Within r2SCAN+rVV10 shifted to the HSE06 gap, Rb5SbS4Br2 (Amm2) is found to have a refractive index extrapolated to infinite wavelength of 1.78, a high-frequency relative permittivity of 3.17, an index of refraction at 589 nm of 1.83, a long-wavelength birefringence of 0.013, a birefringence value (Δn) at λ = 589 nm of 0.012 and an Abbe number (νd) of 20.
Within r2SCAN+U shifted to the HSE06 gap, trigonal KFeS₂O₈ (No. 147) is found to have a refractive index extrapolated to infinite wavelength of 1.69, a high-frequency relative permittivity of 2.85, an index of refraction at 589 nm of 1.73, a long-wavelength birefringence of 0.010, a birefringence value (Δn) at λ = 589 nm of 0.010 and an Abbe number (νd) of 20. Measurements on KFeS2O8 (yavapaiite, C2/m) find a refractive index of 1.698 (at 589 nm, greatest principal value).
Within r2SCAN+rVV10 shifted to the HSE06 gap, Cs3PaU2As6 (C2/m) is found to have a refractive index extrapolated to infinite wavelength of 3.16, a high-frequency relative permittivity of 9.98, an index of refraction at 589 nm of 3.26, a long-wavelength birefringence of 0.703, a birefringence value (Δn) at λ = 589 nm of 0.219 and a direct absorption onset at α = 1 μm⁻¹ of 1.44 eV.
Within r2SCAN+rVV10 shifted to the HSE06 gap, monoclinic GaIn₂BiS₆ (No. 11) is found to have a refractive index extrapolated to infinite wavelength of 2.70, a high-frequency relative permittivity of 7.30, an index of refraction at 589 nm of 2.93, a long-wavelength birefringence of 0.085, a birefringence value (Δn) at λ = 589 nm of 0.103 and an Abbe number (νd) of 9.0.
Within r2SCAN shifted to the HSE06 gap, tetragonal PaCaLi₂Se₄ (No. 119) is found to have a refractive index extrapolated to infinite wavelength of 2.33, a high-frequency relative permittivity of 5.42, an index of refraction at 589 nm of 2.47, a long-wavelength birefringence of 0.029, a birefringence value (Δn) at λ = 589 nm of 0.054 and a direct absorption onset at α = 1 μm⁻¹ of 2.30 eV.
orthorhombic Al₄CaSrO₈ (No. 44) was studied in r2SCAN shifted to the HSE06 gap, where its refractive index extrapolated to infinite wavelength equals 1.65, its high-frequency relative permittivity equals 2.73, its index of refraction at 589 nm equals 1.67, its long-wavelength birefringence equals 0.013, its birefringence value (Δn) at λ = 589 nm equals 0.013 and its Abbe number (νd) equals 60.
Within r2SCAN shifted to the HSE06 gap, monoclinic RhGeS (No. 4) is found to have a refractive index extrapolated to infinite wavelength of 4.26, a high-frequency relative permittivity of 18.1, an index of refraction at 589 nm of 4.73, a long-wavelength birefringence of 0.121, a birefringence value (Δn) at λ = 589 nm of 0.642 and a direct absorption onset at α = 1 μm⁻¹ of 1.21 eV.
Within r2SCAN+rVV10 shifted to the HSE06 gap, triclinic C₇H₇IN₂O₃ (No. 2) is found to have a refractive index extrapolated to infinite wavelength of 2.01, a high-frequency relative permittivity of 4.03, an index of refraction at 589 nm of 2.33, a long-wavelength birefringence of 0.839, a birefringence value (Δn) at λ = 589 nm of 1.507 and a direct absorption onset at α = 1 μm⁻¹ of 2.40 eV.
monoclinic AuAsSe (No. 14) was studied in r2SCAN+rVV10 shifted to the HSE06 gap, where its refractive index extrapolated to infinite wavelength equals 3.92, its high-frequency relative permittivity equals 15.3, its index of refraction at 589 nm equals 4.83, its long-wavelength birefringence equals 1.124, its birefringence value (Δn) at λ = 589 nm equals 2.980 and its direct absorption onset at α = 1 μm⁻¹ equals 1.27 eV.
Within r2SCAN+rVV10 shifted to the HSE06 gap, monoclinic ScYLa₂Se₆ (No. 14) is found to have a refractive index extrapolated to infinite wavelength of 2.68, a high-frequency relative permittivity of 7.20, an index of refraction at 589 nm of 2.94, a long-wavelength birefringence of 0.069, a birefringence value (Δn) at λ = 589 nm of 0.106 and a direct absorption onset at α = 1 μm⁻¹ of 2.69 eV.
CdSbI (P21/m) was studied in r2SCAN+rVV10 shifted to the HSE06 gap, where its refractive index extrapolated to infinite wavelength equals 2.69, its high-frequency relative permittivity equals 7.25, its index of refraction at 589 nm equals 3.07, its long-wavelength birefringence equals 0.116, its birefringence value (Δn) at λ = 589 nm equals 0.166 and its direct absorption onset at α = 1 μm⁻¹ equals 1.40 eV.
Within r2SCAN shifted to the HSE06 gap, orthorhombic Nb₅YK₂O₁₅ (No. 65) is found to have a refractive index extrapolated to infinite wavelength of 2.21, a high-frequency relative permittivity of 4.88, an index of refraction at 589 nm of 2.30, a long-wavelength birefringence of 0.126, a birefringence value (Δn) at λ = 589 nm of 0.147 and an Abbe number (νd) of 18.